Simulation summary

When an O atom (neighbours Ga at 1.81 Å (which has 4 O), Zn at 1.96 Å (4 O), Zn at 1.96 Å (4 O); 2.81 Å from the defect) at an O vacancy (charge 0; the missing O was bonded to 1 In, 1 Ga and 2 Zn; nearest metals In at 1.7 Å, Ga at 1.7 Å, Zn at 2.4 Å, Zn at 2.8 Å and In at 3.6 Å) in InGaZnO4 in the amorphous phase is calculated with r2SCAN with a full core hole (remark: such values missed their lab check; a learned potential made the glass), the shift of the onset of the O K-edge absorption (relative to the same atom without the defect) is -0.45 eV and the shift of the centroid of the O K-edge absorption (relative to the same atom without the defect) is 0.46 eV.
We ran PBE0-D3(BJ)//ωB97X-D3(BJ) on the gas-phase oxidative addition IrCp + H2 → IrH2Cp (remark: the same calculation in ωB97M-V missed its lab check on transition metals' reaction enthalpies; strong spin-orbit coupling is left out) and found that its reaction enthalpy at 298 K is -258.8 kJ/mol.
We ran RPBE//rev-vdW-DF2 on the reaction 4 IrSi(s) + IrH(PF3)4(g) → Ir3Si(s) + 2 IrP2(s) + 3 SiF4(g) + 1/2 H2(g) (remark: this method missed its lab check, putting depositions too far uphill) and found that its electronic reaction energy is -7.83 eV, its reaction free energy with each gas at 1 bar (200 °C) is -9.25 eV, its reaction free energy with each gas at 1 bar (300 °C) is -9.51 eV and its reaction free energy with each gas at 1 bar (400 °C) is -9.77 eV.
When Ca- and W-codoped o-Hf0.5Zr0.5O2 (Pca2₁), Ca at 6.25% and W at 6.25% of the cation sublattice (stress-free cell, one SQS of composition Hf14Zr14Ca2W2O64, uniform +P to -P reversal, polar ↔ spacer layers) is calculated with HSE06 on r2SCAN+rVV10 geometries, the calculated band gap (at the transition state) is 4.05 eV.